{"compound": "MgO", "space_group": "Fm-3m", "system": "B on Mg's site next to F on O's site, charge 0, atom: B with 2 O at 1.46 to 1.47 Å and 3 Mg at 2.30 to 2.35 Å, part of the defect", "method": "r2SCAN ΔSCF", "remark": "such values missed their lab check, which had only other elements", "B 1s XPS chemical shift vs. B on the Mg site (q = +1) [eV]": -3.55, "initial-state term of ΔE_B(B 1s) (reference: B on the Mg site, defect charge +1) [eV]": -2.81, "final-state screening term in ΔE_B(B 1s) relative to B_Mg(q = +1) [eV]": -0.74}
{"compound": "subsurface interstitial N under the ferromagnetic Co(0001) surface", "system": "the most weakly bound atom of an adsorbed layer of 10.5 N atoms/nm² (5 per cell), with the others left on the surface, most stable site up to 2.15 Å deep", "method": "rev-vdW-DF2", "remark": "this method missed its lab check on pure metals; metastable, as a structure with another adatom moved lies lower", "E_rel with respect to N_ads [eV]": -0.31}
{"compound": "an O vacancy near the interface of amorphous Al2O3 on amorphous SiO2", "system": "1.2 Å into the amorphous Al2O3 from interface 1", "method": "DFT (r2SCAN)", "remark": "one site in one model; includes a wider rearrangement of the stack; an unsure charge correction; a lower structure may be missing; the same calculation in HSE06 missed its lab check", "trap energy E_T − E_V for the +2/0 transition, with respect to the a-Al₂O₃ valence band [eV]": 3.11}
{"compound": "BPSG (Si₂₈B₆P₄O₇₅ model, Si:B:P = 14:3:2)", "system": "reaction Si-O + H2S → Si-SH + H-O of one molecule with one Si-O bond, single site chosen for low TS energy, bond length: 1.66 Å, attacked Si coordination: 4 O, leaving O coordination: 1 P + 1 Si, bond angle at that O: 123°", "method": "rev-vdW-DF2 on r2SCAN+rVV10 geometries", "remark": "barely checked against measurements; the glass is a bond-switching model; other bonds change too; probably about 0.2 eV too low, to judge by coupled cluster on molecules; includes a lasting rearrangement of the glass", "TS energy (relative to the isolated molecule and bare glass) [eV]": 0.88}
{"compound": "amorphous In-Ga-Zn oxide (In:Ga:Zn = 2:1:2)", "system": "O atom (bonded to 3 In and 1 Ga; 2.72 Å from the defect) at an O vacancy holding two H (charge 0; as two H on metals; the missing O was bonded to 1 In, 1 Ga and 1 Zn; nearest metals Ga at 1.7 Å, Zn at 2.1 Å, In at 2.2 Å, Zn at 3.4 Å and Ga at 3.5 Å)", "method": "HSE06 on r2SCAN geometries", "remark": "such values missed their lab check; a learned potential made the glass", "NQCC C_Q for ¹⁷O [MHz]": 2.67}
{"compound": "amorphous InGaZnO4 of low density (5.53 g/cm³)", "system": "In atom (with a share of the trapped electrons; neighbours O at 2.11, 2.17, 2.21 and 2.54 Å; nearest metal Zn at 2.73 Å; 1.75 Å from the defect) at an O vacancy with one H 3.2 Å away (charge -1; as H on metal; the missing O was bonded to 3 In and 1 Ga; the metals nearest to the vacant site are Zn at 1.4 Å, In at 1.8 Å, In at 2.3 Å, Ga at 3.0 Å and Ga at 3.5 Å)", "method": "DFT (r2SCAN)", "remark": "such values missed their lab check, which had only other elements; a learned potential made the glass; metals trap two of the electrons, and in HSE06 such forms are almost never as stable as charge +1; includes a lasting rearrangement of the glass", "¹¹⁵In NQCC (C_Q) [MHz]": -284, "EFG asymmetry parameter η": 0.32}
{"compound": "additional molybdenum atom in the amorphous Ti₃₇Al₂₇C₃₆ matrix", "system": "initial guess: largest voids, structure relaxed, mean across sites", "method": "PBEsol on r2SCAN geometries", "remark": "the same calculation in r2SCAN missed its lab check; a learned potential made the glass; an estimate, as the glass settled further at some sites; single hops understate the barrier to diffusion", "E_sol(TS) of the lowest-barrier hop, ref. bulk Mo [eV]": 1.90}
{"compound": "amorphous In-Ga oxide (In:Ga = 1:5)", "system": "Ga atom (bonded to 4 O and 1 H; to 4 O without the defect; 1.76 Å from the defect) at an O vacancy holding one H (charge +1; as H on metal; the missing O was bonded to 3 Ga; nearest metals Ga at 1.8 Å, Ga at 1.9 Å, Ga at 2.2 Å, Ga at 3.6 Å and Ga at 3.8 Å)", "method": "DFT (r2SCAN)", "remark": "such values missed their lab check; a learned potential made the glass", "C_Q (e²qQ/h) of ⁷¹Ga [MHz]": -19.4, "EFG asymmetry parameter η": 0.34}
{"compound": "wurtzite AlN", "space_group": "P63mc", "system": "Pd on Al's site, charge -2, spin 1/2, about Cs symmetry", "method": "hybrid DFT (HSE06)", "sum of Al atomic spin populations [electrons]": 0.03, "sum of N atomic spin populations [electrons]": 0.26, "sum of Pd atomic spin populations [electrons]": 0.72}
{"compound": "iridium", "space_group": "Fm3̄m", "system": "solute Mo on the (111) surface, surface: vicinal (332) (unreconstructed), step: B (close-packed, triangular microfacet), terrace width: 12.5 Å, line density: 1 Mo/8.1 Å of step, site: substitutional Mo_Ir in the step edge", "method": "r2SCAN+rVV10 on rescaled PBEsol geometries", "magnetic moment on the Mo atom [μB]": 0.0}
{"compound": "2H-MoS₂ (space group P63/mmc) with P replacing 1.56% of the S atoms (5.8×10²⁰ cm⁻³)", "system": "bulk layered compound, periodic impurities in the neutral charge state, lattice vectors from r2SCAN+rVV10 before doping, SOC off", "method": "HSE06 on r2SCAN+rVV10 geometries", "remark": "not checked against measurements", "energy of the conduction valley at K relative to the valley between Γ and K (undoped host) [eV]": -0.001, "change on doping in the energy of the conduction valley at K relative to the valley between Γ and K [eV]": 0.004}
{"compound": "the aqueous oxidation of the Si-Ge bond of Si(GeH3)2(OH)-GeH3 (a cluster model of SiGe) by H2SO5", "system": "3 further explicit waters, etchant at 1 mol/L, its parts already together, multistep oxidation", "method": "ωB97M-V/SMD//B3LYP-D4", "remark": "this method missed its lab check", "G_rel of the reactant complex (RC) at 25 °C, with the infinitely separated reactants set to zero [kJ mol⁻¹]": 16.8, "ΔG_IM relative to the sum of the isolated reactants (adduct intermediate, T = 25 °C) [kJ mol⁻¹]": 74.4, "ΔG_TS2 relative to the separated reactants, concerted Ge-O formation, Si-Ge and O-O scission and 2 H transfers, 25 °C [kJ mol⁻¹]": 82.6, "free energy of the product complex with respect to the isolated reactants at 25 °C [kJ mol⁻¹]": -439.5}
{"compound": "bare tetragonal W₂N(001), of the β-Mo₂N type", "system": "ordered monolayer of the thiol C10H5F17S (R-SH → RS* + ½ H2, R = 1H,1H,2H,2H-perfluorodecyl), surface density 2.18 molecules per nm², 2 in each cell", "method": "BEEF-vdW on rev-vdW-DF2 geometries", "remark": "this kind of calculation missed its lab check; such changes were mostly too negative", "work function change upon coating [eV]": -0.37}
{"compound": "monoclinic hafnium oxide", "system": "Nb–Mg defect pair (Nb_Hf–Mg_Hf), charge -2, spin 1/2, about C1 symmetry, nucleus: Hf with 7 O at 2.06 to 2.27 Å, 3.28 Å from the atom with the most spin", "method": "DD-PBE0 on HSE06 geometries", "local spin population from Voronoi analysis [electrons]": 0.000}
{"compound": "SiH(CH₃)₃* on I-precovered Mo(110), 5.3 I nm⁻²", "system": "A = 1.12 nm²", "method": "r2SCAN+rVV10//rev-vdW-DF2", "remark": "the same calculation in rev-vdW-DF2 missed its lab check on clean surfaces; an adsorbed state may be short-lived; it may split as it lands", "change in adsorption energy relative to the clean surface (positive = weaker binding) [eV]": 0.19}
{"compound": "pre-reaction complex of the gas-phase ligand exchange InF₃ + SiH(CH₃)₃ → InHF₂ + SiF(CH₃)₃", "system": "calculated as a singlet", "method": "ωB97X-D3(BJ)", "S − ΣS(free reactants) at 298 K, 1 bar [J/(mol K)]": -136.7, "indium–silicon interatomic distance for the additional bond joining the reactants [Å]": 3.12, "Mayer bond order of the extra indium–silicon bond connecting the two reactant fragments": 0.14, "net Hirshfeld charge on the first reactant moiety [e]": -0.26}
{"compound": "amorphous In-Ga mixed oxide with a molar In-to-Ga ratio of 1:2", "system": "O atom (neighbours Ga at 1.98 Å (which has 6 O), In at 2.12 Å (5 O), In at 2.12 Å (5 O), Ga at 2.34 Å (5 O)), quenched structure 2, no defects, broadening of 1 eV, energy axis shifted so the ZnO peak matches experiment", "method": "r2SCAN with a full core hole", "remark": "such values missed their lab check; a learned potential made the glass", "onset energy of the oxygen K-edge NEXAFS spectrum at the 0.25 Mb level [eV]": 531.39, "O K-edge absorption centroid position in the 528–548 eV window [eV]": 538.69, "location of the 1st of 3 maxima in the O K-edge absorption cross-section [eV]": 532.5, "O K-edge NEXAFS peak energy (2nd peak out of 3) [eV]": 534.8, "energy position of peak 3 of 3 in the O K-edge absorption spectrum [eV]": 539.7}
{"compound": "amorphous oxide with a metal composition of In:Ga:Zn = 1:4:1", "system": "O atom (bonded to 3 Ga at 1.83 to 2.26 Å), no defects, quench #8", "method": "DFT (r2SCAN)", "remark": "such values missed their lab check; a learned potential made the glass", "NQCC C_Q for ¹⁷O [MHz]": 6.70, "EFG asymmetry parameter η": 0.34}
{"compound": "conversion of Si(CH₃)₂(NH₂)(NHSiH₃) and H₂O₂ to Si(CH₃)₂(NH₂)(OOH) and SiH₃(NH₂) in an aqueous medium", "system": "1 M undissociated species in pure water, implicit solvent only", "method": "PBE0-D3(BJ)/SMD//B3LYP-D4", "remark": "checked against only a few measurements", "Δ_rG(25 °C) [kJ mol⁻¹]": -25.0}
{"compound": "surface-hydroxylated α-Al₂O₃(0001) with bridge-bonded OH at an areal density of 15.3 nm⁻²", "system": "band of the C-C stretch of CH bonded to two C and Hf (mixed with the bend of CH bonded to two C and Hf; C-C stretch of CH3 bonded to C; the 4th highest in wavenumber of 4 such; one mode per cell) at the reacting site after the step O-H* + Hf(MeCp)2Me(OMe) → O-Hf(MeCp)2(OMe)* + CH4, simulation cell of 1.4 nm²", "method": "r2SCAN+rVV10", "remark": "such values missed their lab check in r2SCAN+rVV10; the product may have lower forms", "vibrational frequency in the harmonic approximation [1/cm]": 1275, "ν̃_harm with H replaced by ²H [1/cm]": 1224}
{"compound": "SnO₂ with an amorphous structure", "system": "reaction Sn-O + H2O → Sn-OH + H-O of one molecule with one Sn-O bond, single 2.05 Å bond picked for low TS energy, attacked Sn 5-fold coordinated by O, leaving O 3-fold coordinated by Sn with its other bonds at 106° and 126° to this one", "method": "PBE0-D3(BJ) on r2SCAN+rVV10 geometries", "remark": "a learned potential made the glass", "calculated E_LUMO − E_HOMO at Γ for the starting cell without the molecule [eV]": 3.08, "calculated Γ-point electronic gap of the cell in the initial state (molecule in place, not yet reacted) [eV]": 3.18}
{"compound": "amorphous oxide with a metal composition of In:Ga:Zn = 10:1:1", "system": "O atom (bonded to 4 In at 2.14 to 2.43 Å), no defects, quench #6", "method": "DFT (r2SCAN)", "remark": "such values missed their lab check; a learned potential made the glass; the sign means little, as η is near 1", "NQCC C_Q for ¹⁷O [MHz]": -3.08, "EFG asymmetry parameter η": 0.90}
{"compound": "reaction Rh(CH2CHCHCH2)(Cp)* + H* → Rh(CH2CHCHCH2)* + CpH* on Rh(111) precovered with 12.7 H per nm²", "system": "A = 1.57 nm²", "method": "harmonic transition-state theory on rev-vdW-DF2", "remark": "this method missed its lab check on clean surfaces' barriers; an adsorbate's ring lies on the surface, and has nearly left its metal; an adsorbed state may be short-lived; the barrier may be too low, as DFT didn't follow the whole path; may be too fast, as any rise to the separated fragments isn't counted", "log10 of the forward rate constant in s⁻¹ at 200 °C, per site at unit coverages": 5.4, "log10 of the forward rate constant in s⁻¹ at 300 °C, per site at unit coverages": 6.8, "log10 of the forward rate constant in s⁻¹ at 400 °C, per site at unit coverages": 7.7}
{"compound": "dissociation of adsorbed BH₃ into adsorbed BH₂ and H on Pt(111)", "method": "optB88-vdW//rev-vdW-DF2", "remark": "not checked against measurements", "ΔE_rxn (species adsorbed separately) [eV]": -0.13}